Relaxed structures from a DFT study of atomic H adsorbed on Al-terminated Al3Ti(110) precovered with 8.6 I per nm²

They can include metastable forms and reference structures, such as a clean host or a free molecule. Learned potentials proposed many of the starting structures, and made any amorphous part.

A slab (Al66I12Ti18), relaxed in rev-vdW-DF2 with the first 48 atoms held:
96
Lattice="10.842 0 0 -2.7105 12.9145 0 0 0 25" pbc="T T F"
Al 1.355 2.152 6
Al 4.066 2.152 6
Al 6.776 2.152 6
Al 9.487 2.152 6
Al -1.355 6.457 6
Al 1.355 6.457 6
Al 4.066 6.457 6
Al 6.776 6.457 6
Al -1.355 10.762 6
Al 1.355 10.762 6
Al 4.066 10.762 6
Al 6.776 10.762 6
Al 0 0 7.355
Ti 2.711 0 7.355
Al 5.421 0 7.355
Ti 8.132 0 7.355
Ti 0 4.305 7.355
Al 2.71 4.305 7.355
Ti 5.421 4.305 7.355
Al 8.132 4.305 7.355
Al 0 8.61 7.355
Ti 2.711 8.61 7.355
Al 5.421 8.61 7.355
Ti 8.131 8.61 7.355
Al 1.355 2.152 8.71
Al 4.066 2.152 8.71
Al 6.776 2.152 8.71
Al 9.487 2.152 8.71
Al -1.355 6.457 8.71
Al 1.355 6.457 8.71
Al 4.066 6.457 8.71
Al 6.776 6.457 8.71
Al -1.355 10.762 8.71
Al 1.355 10.762 8.71
Al 4.066 10.762 8.71
Al 6.776 10.762 8.71
Ti 0 0 10.066
Al 2.711 0 10.066
Ti 5.421 0 10.066
Al 8.132 0 10.066
Al 0 4.305 10.066
Ti 2.71 4.305 10.066
Al 5.421 4.305 10.066
Ti 8.132 4.305 10.066
Ti 0 8.61 10.066
Al 2.711 8.61 10.066
Ti 5.421 8.61 10.066
Al 8.131 8.61 10.066
Al 9.476 2.115 11.331
Al -1.346 10.794 11.344
Al 1.345 10.792 11.341
Al 1.334 2.109 11.405
Al 4.075 2.087 11.388
Al 6.783 2.1 11.37
Al -1.355 6.484 11.41
Al 1.345 6.486 11.399
Al 4.056 10.799 11.412
Al 6.789 10.792 11.414
Al 4.046 6.441 11.624
Al 6.778 6.449 11.576
Ti 5.404 4.158 12.719
Al 0 8.713 12.718
Ti 2.716 0.005 12.768
Ti 8.146 0.018 12.794
Al 8.128 4.125 12.758
Ti 0.007 4.31 12.816
Ti 2.672 8.679 12.789
Ti 8.173 8.664 12.804
Al 5.434 0.027 12.893
Al 2.701 4.068 12.862
Al -2.703 12.913 12.892
Al 5.419 8.776 12.998
Al 9.629 2.191 13.915
Al 1.724 6.273 13.941
Al -1.437 10.75 13.938
Al 1.458 10.774 13.931
Al 6.66 2.201 14.038
Al 9.083 6.267 13.969
Al 4.043 2.074 14.198
Al 4.092 10.893 14.216
Al 6.776 10.887 14.22
Al 1.378 1.998 14.25
Al 6.747 5.143 14.847
Al 4.093 5.227 14.85
I 5.489 7.568 15.582
I 1.927 8.258 15.644
I -0.051 4.98 15.652
I 8.975 8.245 15.695
I 8.243 1.109 15.816
I 0.014 11.76 15.877
I 4.74 1.726 16.69
I 3.63 11.043 16.823
I 7.276 11.055 16.834
I 0.936 1.817 16.856
I 7.452 4.67 17.282
I 3.281 5.104 17.309

A slab (Al66I12Ti18), relaxed in rev-vdW-DF2 with the first 48 atoms held:
96
Lattice="10.842 0 0 -2.7105 12.9145 0 0 0 25" pbc="T T F"
Al 1.355 2.152 6
Al 4.066 2.152 6
Al 6.776 2.152 6
Al 9.487 2.152 6
Al -1.355 6.457 6
Al 1.355 6.457 6
Al 4.066 6.457 6
Al 6.776 6.457 6
Al -1.355 10.762 6
Al 1.355 10.762 6
Al 4.066 10.762 6
Al 6.776 10.762 6
Al 0 0 7.355
Ti 2.711 0 7.355
Al 5.421 0 7.355
Ti 8.132 0 7.355
Ti 0 4.305 7.355
Al 2.71 4.305 7.355
Ti 5.421 4.305 7.355
Al 8.132 4.305 7.355
Al 0 8.61 7.355
Ti 2.711 8.61 7.355
Al 5.421 8.61 7.355
Ti 8.131 8.61 7.355
Al 1.355 2.152 8.71
Al 4.066 2.152 8.71
Al 6.776 2.152 8.71
Al 9.487 2.152 8.71
Al -1.355 6.457 8.71
Al 1.355 6.457 8.71
Al 4.066 6.457 8.71
Al 6.776 6.457 8.71
Al -1.355 10.762 8.71
Al 1.355 10.762 8.71
Al 4.066 10.762 8.71
Al 6.776 10.762 8.71
Ti 0 0 10.066
Al 2.711 0 10.066
Ti 5.421 0 10.066
Al 8.132 0 10.066
Al 0 4.305 10.066
Ti 2.71 4.305 10.066
Al 5.421 4.305 10.066
Ti 8.132 4.305 10.066
Ti 0 8.61 10.066
Al 2.711 8.61 10.066
Ti 5.421 8.61 10.066
Al 8.131 8.61 10.066
Al -1.343 6.435 11.349
Al 1.367 2.186 11.41
Al 4.088 2.189 11.366
Al 9.467 2.182 11.392
Al 1.329 6.449 11.361
Al 6.776 6.439 11.4
Al 4.045 6.459 11.413
Al -1.346 10.729 11.405
Al 1.353 10.76 11.393
Al 4.093 10.761 11.386
Al 6.774 2.184 11.512
Al 6.797 10.741 11.617
Ti 5.377 4.328 12.746
Al 0.017 8.586 12.739
Ti 2.701 0.004 12.826
Ti 8.136 0.062 12.77
Ti -0.032 4.306 12.785
Ti 2.71 8.621 12.819
Ti 8.16 8.55 12.78
Al 5.435 0.109 12.867
Al -0.008 0.177 12.884
Al 2.677 4.318 12.89
Al 8.103 4.313 12.86
Al 5.415 8.45 12.973
Al 9.397 6.497 13.93
Al 3.855 2.119 13.953
Al 1.448 6.547 13.963
Al 1.512 10.777 14.007
Al -1.668 10.934 13.967
Al 4.238 10.882 14.012
Al 9.371 2.197 14.128
Al 1.247 2.271 14.213
Al 4.074 6.335 14.214
Al 6.756 6.365 14.191
Al 6.692 11.894 14.931
Al 7.133 0.828 15.122
I 5.645 3.196 15.421
I 8.874 8.975 15.666
I 0.124 12.238 15.714
I -0.006 5.392 15.819
I 1.824 8.878 15.877
I 5.347 9.682 16.097
I 1.977 2.543 16.747
I 8.905 2.588 16.728
I 3.632 6.035 16.801
I 7.246 6.154 16.805
I 7.704 12.242 17.311
I 3.418 12.794 17.316

A slab (Al66I12Ti18), relaxed in rev-vdW-DF2 with the first 48 atoms held:
96
Lattice="10.842 0 0 -2.7105 12.9145 0 0 0 25" pbc="T T F"
Al 1.355 2.152 6
Al 4.066 2.152 6
Al 6.776 2.152 6
Al 9.487 2.152 6
Al -1.355 6.457 6
Al 1.355 6.457 6
Al 4.066 6.457 6
Al 6.776 6.457 6
Al -1.355 10.762 6
Al 1.355 10.762 6
Al 4.066 10.762 6
Al 6.776 10.762 6
Al 0 0 7.355
Ti 2.711 0 7.355
Al 5.421 0 7.355
Ti 8.132 0 7.355
Ti 0 4.305 7.355
Al 2.71 4.305 7.355
Ti 5.421 4.305 7.355
Al 8.132 4.305 7.355
Al 0 8.61 7.355
Ti 2.711 8.61 7.355
Al 5.421 8.61 7.355
Ti 8.131 8.61 7.355
Al 1.355 2.152 8.71
Al 4.066 2.152 8.71
Al 6.776 2.152 8.71
Al 9.487 2.152 8.71
Al -1.355 6.457 8.71
Al 1.355 6.457 8.71
Al 4.066 6.457 8.71
Al 6.776 6.457 8.71
Al -1.355 10.762 8.71
Al 1.355 10.762 8.71
Al 4.066 10.762 8.71
Al 6.776 10.762 8.71
Ti 0 0 10.066
Al 2.711 0 10.066
Ti 5.421 0 10.066
Al 8.132 0 10.066
Al 0 4.305 10.066
Ti 2.71 4.305 10.066
Al 5.421 4.305 10.066
Ti 8.132 4.305 10.066
Ti 0 8.61 10.066
Al 2.711 8.61 10.066
Ti 5.421 8.61 10.066
Al 8.131 8.61 10.066
Al 1.364 2.166 11.426
Al 4.079 2.171 11.359
Al 6.764 2.156 11.371
Al 9.477 2.169 11.425
Al 1.342 6.439 11.36
Al 4.057 6.443 11.426
Al 6.786 6.441 11.424
Al -1.342 6.453 11.371
Al -1.362 10.748 11.412
Al 1.355 10.762 11.378
Al 4.073 10.777 11.412
Al 6.776 10.762 11.449
Al 5.411 0.057 12.732
Al 0.011 8.553 12.732
Ti 0.004 4.296 12.798
Ti 5.418 4.313 12.798
Ti 2.707 8.62 12.841
Ti 8.143 8.625 12.827
Ti 0.004 12.904 12.841
Ti 5.41 12.9 12.827
Al 2.711 4.305 12.923
Al 8.132 4.305 12.92
Al -0.018 0.142 12.981
Al 5.44 8.467 12.98
Al 3.963 2.081 13.959
Al 6.871 2.098 13.97
Al 1.459 6.529 13.959
Al 9.394 6.512 13.97
Al 1.356 10.762 14.017
Al 4.108 10.626 14.106
Al -1.396 10.897 14.106
Al 9.502 2.239 14.24
Al 6.762 6.37 14.24
Al 6.777 10.762 14.223
Al 1.347 2.252 14.259
Al 4.075 6.358 14.259
I -1.72 8.794 15.744
I 4.434 12.729 15.744
I 5.384 3.241 15.816
I 0.038 5.367 15.816
I 1.893 8.943 15.909
I 0.819 12.58 15.908
I 5.487 9.409 16.305
I 8.069 12.112 16.306
I 8.972 2.538 16.836
I 7.294 6.069 16.835
I 1.829 2.523 16.875
I 3.595 6.086 16.874

A slab (Al66I12Ti18), relaxed in rev-vdW-DF2 with the first 48 atoms held:
96
Lattice="10.842 0 0 -2.7105 12.9145 0 0 0 25" pbc="T T F"
Al 1.355 2.152 6
Al 4.066 2.152 6
Al 6.776 2.152 6
Al 9.487 2.152 6
Al -1.355 6.457 6
Al 1.355 6.457 6
Al 4.066 6.457 6
Al 6.776 6.457 6
Al -1.355 10.762 6
Al 1.355 10.762 6
Al 4.066 10.762 6
Al 6.776 10.762 6
Al 0 0 7.355
Ti 2.711 0 7.355
Al 5.421 0 7.355
Ti 8.132 0 7.355
Ti 0 4.305 7.355
Al 2.71 4.305 7.355
Ti 5.421 4.305 7.355
Al 8.132 4.305 7.355
Al 0 8.61 7.355
Ti 2.711 8.61 7.355
Al 5.421 8.61 7.355
Ti 8.131 8.61 7.355
Al 1.355 2.152 8.71
Al 4.066 2.152 8.71
Al 6.776 2.152 8.71
Al 9.487 2.152 8.71
Al -1.355 6.457 8.71
Al 1.355 6.457 8.71
Al 4.066 6.457 8.71
Al 6.776 6.457 8.71
Al -1.355 10.762 8.71
Al 1.355 10.762 8.71
Al 4.066 10.762 8.71
Al 6.776 10.762 8.71
Ti 0 0 10.066
Al 2.711 0 10.066
Ti 5.421 0 10.066
Al 8.132 0 10.066
Al 0 4.305 10.066
Ti 2.71 4.305 10.066
Al 5.421 4.305 10.066
Ti 8.132 4.305 10.066
Ti 0 8.61 10.066
Al 2.711 8.61 10.066
Ti 5.421 8.61 10.066
Al 8.131 8.61 10.066
Al 9.477 2.136 11.338
Al 9.466 6.465 11.329
Al 1.338 2.121 11.414
Al 4.082 2.12 11.401
Al 6.804 2.145 11.384
Al 1.334 6.49 11.426
Al -1.33 10.806 11.351
Al 1.35 10.769 11.373
Al 6.82 10.813 11.399
Al 4.062 6.421 11.541
Al 4.063 10.776 11.484
Al 6.798 6.436 11.595
Al 5.588 8.713 12.703
Ti 8.221 8.672 12.728
Ti 2.714 0.01 12.804
Ti 8.146 0.004 12.836
Ti 5.459 4.243 12.758
Ti 0.01 4.294 12.81
Al 8.177 4.284 12.787
Al 0 8.663 12.768
Al 0.018 0.004 12.901
Al 5.41 0.105 12.871
Al 2.704 4.118 12.865
Ti 2.725 8.636 12.89
Al 9.615 2.21 13.916
Al -1.326 6.442 13.868
Al 6.679 2.228 14.037
Al 1.614 6.312 14.025
Al -1.423 10.699 13.956
Al 1.509 10.807 13.966
Al 4.046 2.157 14.205
Al 6.789 10.876 14.189
Al 1.365 2.045 14.257
Al 4.047 11.284 14.535
Al 4.081 5.449 14.719
Al 6.741 5.051 14.986
I 4.508 8.409 15.1
I 7.894 7.652 15.485
I -0.08 4.985 15.776
I 1.09 8.432 15.78
I -0.022 11.972 15.783
I 8.261 1.165 15.878
I 4.659 1.932 16.716
I 7.276 10.914 16.806
I 0.926 1.874 16.9
I 3.474 11.275 17.111
I 3.477 5.59 17.229
I 7.407 4.552 17.438

A slab (Al66HI12Ti18), relaxed in rev-vdW-DF2 with the first 48 atoms held:
97
Lattice="10.842 0 0 -2.7105 12.9145 0 0 0 25" pbc="T T F"
Al 1.355 2.152 6
Al 4.066 2.152 6
Al 6.776 2.152 6
Al 9.487 2.152 6
Al -1.355 6.457 6
Al 1.355 6.457 6
Al 4.066 6.457 6
Al 6.776 6.457 6
Al -1.355 10.762 6
Al 1.355 10.762 6
Al 4.066 10.762 6
Al 6.776 10.762 6
Al 0 0 7.355
Ti 2.711 0 7.355
Al 5.421 0 7.355
Ti 8.132 0 7.355
Ti 0 4.305 7.355
Al 2.71 4.305 7.355
Ti 5.421 4.305 7.355
Al 8.132 4.305 7.355
Al 0 8.61 7.355
Ti 2.711 8.61 7.355
Al 5.421 8.61 7.355
Ti 8.131 8.61 7.355
Al 1.355 2.152 8.71
Al 4.066 2.152 8.71
Al 6.776 2.152 8.71
Al 9.487 2.152 8.71
Al -1.355 6.457 8.71
Al 1.355 6.457 8.71
Al 4.066 6.457 8.71
Al 6.776 6.457 8.71
Al -1.355 10.762 8.71
Al 1.355 10.762 8.71
Al 4.066 10.762 8.71
Al 6.776 10.762 8.71
Ti 0 0 10.066
Al 2.711 0 10.066
Ti 5.421 0 10.066
Al 8.132 0 10.066
Al 0 4.305 10.066
Ti 2.71 4.305 10.066
Al 5.421 4.305 10.066
Ti 8.132 4.305 10.066
Ti 0 8.61 10.066
Al 2.711 8.61 10.066
Ti 5.421 8.61 10.066
Al 8.131 8.61 10.066
Al 1.358 2.148 11.391
Al 9.467 2.141 11.399
Al 4.082 2.18 11.404
Al 6.763 6.443 11.372
Al 9.487 6.411 11.4
Al 4.018 6.469 11.399
Al -1.372 10.732 11.356
Al 1.35 10.777 11.392
Al 4.076 10.784 11.421
Al 1.347 6.486 11.475
Al 6.77 2.169 11.565
Al 6.787 10.763 11.583
Ti 5.327 4.371 12.738
Ti 8.16 8.543 12.72
Ti 2.715 0.008 12.819
Al 2.666 4.215 12.848
Ti -0.031 4.287 12.763
Al 8.085 4.374 12.829
Ti 2.745 8.641 12.758
Al 0.011 0.035 12.885
Al 5.432 0.025 12.912
Ti 8.131 0.008 12.853
Al 0.015 8.624 12.88
Al 5.414 8.553 12.85
H 1.309 5.498 12.966
Al -1.375 10.79 13.903
Al 1.541 10.644 13.981
Al 3.871 2.041 14.072
Al 1.225 2.189 14.141
Al 9.332 2.215 14.108
Al 3.885 6.447 14.102
Al 6.643 6.434 14.086
Al 9.314 6.603 14.097
Al 4.258 10.751 14.133
Al 6.668 12.071 15.04
Al 7.052 0.896 15.166
I 5.679 3.373 15.343
I 0.278 5.388 15.413
I 7.761 9.515 15.395
Al 2.334 8.262 15.51
I 0.147 11.905 15.828
I 2.077 2.441 16.644
I 7.457 6.258 16.638
I 8.972 2.729 16.669
I 4.26 9.825 16.719
I 3.636 6.099 16.81
I 5.916 0.4 17.45
I 0.508 8.52 17.361
I 7.371 12.288 17.536

A slab (Al66HI12Ti18), relaxed in rev-vdW-DF2 with the first 48 atoms held:
97
Lattice="10.842 0 0 -2.7105 12.9145 0 0 0 25" pbc="T T F"
Al 1.355 2.152 6
Al 4.066 2.152 6
Al 6.776 2.152 6
Al 9.487 2.152 6
Al -1.355 6.457 6
Al 1.355 6.457 6
Al 4.066 6.457 6
Al 6.776 6.457 6
Al -1.355 10.762 6
Al 1.355 10.762 6
Al 4.066 10.762 6
Al 6.776 10.762 6
Al 0 0 7.355
Ti 2.711 0 7.355
Al 5.421 0 7.355
Ti 8.132 0 7.355
Ti 0 4.305 7.355
Al 2.71 4.305 7.355
Ti 5.421 4.305 7.355
Al 8.132 4.305 7.355
Al 0 8.61 7.355
Ti 2.711 8.61 7.355
Al 5.421 8.61 7.355
Ti 8.131 8.61 7.355
Al 1.355 2.152 8.71
Al 4.066 2.152 8.71
Al 6.776 2.152 8.71
Al 9.487 2.152 8.71
Al -1.355 6.457 8.71
Al 1.355 6.457 8.71
Al 4.066 6.457 8.71
Al 6.776 6.457 8.71
Al -1.355 10.762 8.71
Al 1.355 10.762 8.71
Al 4.066 10.762 8.71
Al 6.776 10.762 8.71
Ti 0 0 10.066
Al 2.711 0 10.066
Ti 5.421 0 10.066
Al 8.132 0 10.066
Al 0 4.305 10.066
Ti 2.71 4.305 10.066
Al 5.421 4.305 10.066
Ti 8.132 4.305 10.066
Ti 0 8.61 10.066
Al 2.711 8.61 10.066
Ti 5.421 8.61 10.066
Al 8.131 8.61 10.066
Al 1.344 2.094 11.377
Al 4.082 2.143 11.412
Al 9.47 2.099 11.387
Al 6.747 6.486 11.395
Al -1.337 10.772 11.37
Al 1.344 10.773 11.409
Al 4.064 10.786 11.379
Al 6.809 10.802 11.405
Al 9.452 6.437 11.512
Al 1.358 6.462 11.506
Al 4.037 6.472 11.478
Al 6.773 2.16 11.559
Ti 0.013 4.284 12.728
Ti 8.126 8.648 12.697
Ti 2.704 8.667 12.712
Ti 5.455 12.89 12.745
Al 2.666 4.115 12.809
Al -0.012 8.544 12.834
Al 5.462 8.774 12.807
Al 2.736 12.812 12.846
Al 0.009 0.018 12.898
Al 8.092 4.272 12.886
Ti 5.383 4.369 12.895
Ti 0.03 12.893 12.854
H 1.39 5.423 13.054
Al -1.493 10.644 13.947
Al 9.643 2.277 14.034
Al 1.448 2.097 14.132
Al 6.837 6.596 14.068
Al 1.5 10.637 14.071
Al 4.11 10.743 14.138
Al 4.247 1.998 14.16
Al 4.115 6.96 14.201
Al 6.773 10.787 14.225
Al 1.738 7.825 15.055
Al 8.928 7.964 15.102
Al 6.464 3.449 15.187
I -0.201 5.683 15.203
I 7.817 1.033 15.386
I 3.535 4.812 15.591
I -0.107 11.784 15.853
I 5.669 7.624 16.375
I 0.574 2.159 16.621
I 3.496 11.004 16.668
I 7.18 11.342 16.748
I 4.566 1.714 16.87
I 7.595 4.344 17.303
I 2.042 7.644 17.609
I -1.656 8.285 17.605

A slab (Al66HI12Ti18), relaxed in rev-vdW-DF2 with the first 48 atoms held:
97
Lattice="10.842 0 0 -2.7105 12.9145 0 0 0 25" pbc="T T F"
Al 1.355 2.152 6
Al 4.066 2.152 6
Al 6.776 2.152 6
Al 9.487 2.152 6
Al -1.355 6.457 6
Al 1.355 6.457 6
Al 4.066 6.457 6
Al 6.776 6.457 6
Al -1.355 10.762 6
Al 1.355 10.762 6
Al 4.066 10.762 6
Al 6.776 10.762 6
Al 0 0 7.355
Ti 2.711 0 7.355
Al 5.421 0 7.355
Ti 8.132 0 7.355
Ti 0 4.305 7.355
Al 2.71 4.305 7.355
Ti 5.421 4.305 7.355
Al 8.132 4.305 7.355
Al 0 8.61 7.355
Ti 2.711 8.61 7.355
Al 5.421 8.61 7.355
Ti 8.131 8.61 7.355
Al 1.355 2.152 8.71
Al 4.066 2.152 8.71
Al 6.776 2.152 8.71
Al 9.487 2.152 8.71
Al -1.355 6.457 8.71
Al 1.355 6.457 8.71
Al 4.066 6.457 8.71
Al 6.776 6.457 8.71
Al -1.355 10.762 8.71
Al 1.355 10.762 8.71
Al 4.066 10.762 8.71
Al 6.776 10.762 8.71
Ti 0 0 10.066
Al 2.711 0 10.066
Ti 5.421 0 10.066
Al 8.132 0 10.066
Al 0 4.305 10.066
Ti 2.71 4.305 10.066
Al 5.421 4.305 10.066
Ti 8.132 4.305 10.066
Ti 0 8.61 10.066
Al 2.711 8.61 10.066
Ti 5.421 8.61 10.066
Al 8.131 8.61 10.066
Al 1.364 2.159 11.401
Al 4.07 2.17 11.36
Al 6.758 2.183 11.367
Al 9.47 2.184 11.393
Al -1.348 6.417 11.375
Al 4.012 6.415 11.387
Al 6.779 6.408 11.397
Al -1.354 10.74 11.363
Al 1.365 10.75 11.374
Al 1.336 6.457 11.477
Al 4.067 10.782 11.591
Al 6.793 10.79 11.628
Ti 8.139 8.529 12.731
Ti 2.715 0.004 12.797
Al 5.417 0.035 12.784
Ti 8.144 0.113 12.792
Ti 0.006 4.285 12.759
Ti 5.375 4.292 12.814
Al 5.411 8.405 12.83
Ti 2.704 8.55 12.795
Al 0.02 0.098 12.874
Al 2.693 4.22 12.855
Al 8.12 4.329 12.855
Al 0.008 8.63 12.914
H 1.33 5.502 13.037
Al -1.56 10.802 13.897
Al 1.635 10.774 13.929
Al 3.955 2.031 13.968
Al 6.892 2.177 13.981
Al 9.34 6.565 14.003
Al 3.956 6.39 14.104
Al 1.351 2.188 14.198
Al 9.515 2.238 14.163
Al 6.692 6.361 14.173
Al 6.778 12.183 15.04
Al 4.102 12.404 15.014
Al 1.561 7.593 15.161
I 7.539 9.495 15.393
I 0.146 5.262 15.51
I 3.72 9.699 15.465
I 5.322 3.356 15.749
I 0.049 11.83 15.765
I 8.84 2.681 16.651
I 1.832 2.36 16.795
I 7.343 6.248 16.753
I 3.538 6.283 16.798
I 0.32 8.494 17.281
I 3.253 12.899 17.391
I 7.4 12.263 17.565

A slab (Al66I12Ti18), relaxed in rev-vdW-DF2 with the first 48 atoms held:
96
Lattice="10.842 0 0 -2.7105 12.9145 0 0 0 25" pbc="T T F"
Al 1.355 2.152 6
Al 4.066 2.152 6
Al 6.776 2.152 6
Al 9.487 2.152 6
Al -1.355 6.457 6
Al 1.355 6.457 6
Al 4.066 6.457 6
Al 6.776 6.457 6
Al -1.355 10.762 6
Al 1.355 10.762 6
Al 4.066 10.762 6
Al 6.776 10.762 6
Al 0 0 7.355
Ti 2.711 0 7.355
Al 5.421 0 7.355
Ti 8.132 0 7.355
Ti 0 4.305 7.355
Al 2.71 4.305 7.355
Ti 5.421 4.305 7.355
Al 8.132 4.305 7.355
Al 0 8.61 7.355
Ti 2.711 8.61 7.355
Al 5.421 8.61 7.355
Ti 8.131 8.61 7.355
Al 1.355 2.152 8.71
Al 4.066 2.152 8.71
Al 6.776 2.152 8.71
Al 9.487 2.152 8.71
Al -1.355 6.457 8.71
Al 1.355 6.457 8.71
Al 4.066 6.457 8.71
Al 6.776 6.457 8.71
Al -1.355 10.762 8.71
Al 1.355 10.762 8.71
Al 4.066 10.762 8.71
Al 6.776 10.762 8.71
Ti 0 0 10.066
Al 2.711 0 10.066
Ti 5.421 0 10.066
Al 8.132 0 10.066
Al 0 4.305 10.066
Ti 2.71 4.305 10.066
Al 5.421 4.305 10.066
Ti 8.132 4.305 10.066
Ti 0 8.61 10.066
Al 2.711 8.61 10.066
Ti 5.421 8.61 10.066
Al 8.131 8.61 10.066
Al 1.332 2.085 11.373
Al 9.461 2.087 11.396
Al 4.073 2.159 11.424
Al 6.758 6.49 11.394
Al -1.331 10.774 11.369
Al 1.348 10.772 11.407
Al 4.069 10.784 11.375
Al 6.813 10.804 11.404
Al 6.761 2.145 11.549
Al 9.467 6.44 11.512
Al 1.368 6.455 11.541
Al 4.062 6.487 11.473
Ti -0.021 4.239 12.678
Ti 8.144 8.65 12.689
Ti 2.72 8.664 12.712
Ti 5.453 12.884 12.748
Al 2.654 4.181 12.805
Al 0.006 8.545 12.83
Al 5.479 8.774 12.805
Al 2.738 12.804 12.844
Al 0.012 0.021 12.899
Al 8.093 4.254 12.874
Ti 5.398 4.365 12.884
Ti 0.032 12.898 12.857
Al -1.485 10.649 13.946
Al 1.453 2.136 14.121
Al 9.649 2.304 14.062
Al 6.868 6.589 14.068
Al 1.506 10.634 14.069
Al 4.119 10.735 14.135
Al 4.257 1.993 14.158
Al 4.14 6.952 14.185
Al 6.783 10.777 14.227
Al 9.01 7.926 15.047
I -0.067 5.66 15.09
Al 1.782 7.833 15.064
Al 6.509 3.428 15.159
I 7.84 1.002 15.389
I 3.602 4.786 15.566
I -0.096 11.794 15.848
I 5.699 7.609 16.363
I 0.607 2.152 16.628
I 3.5 10.968 16.668
I 7.195 11.309 16.756
I 4.607 1.706 16.87
I 7.684 4.354 17.237
I -1.587 8.242 17.545
I 2.094 7.569 17.614
